DFT results

rev-vdW-DF2 predicts that the band of the O-H stretch of hydrogen-bonded OH bonded to two Hf (one mode per cell) at the reacting site before the step O-HfCl3* + H2O → O-HfCl2(OH)* + HCl (earlier: HfCl4 binds at O-H and loses Cl as HCl) on amorphous HfO₂ surface with 6.7 OH groups per nm² (1.2 nm² supercell) (remark: such values missed their lab check in r2SCAN+rVV10; one small patch, and a learned potential made the glass) has a harmonic wavenumber of 2468 cm-1.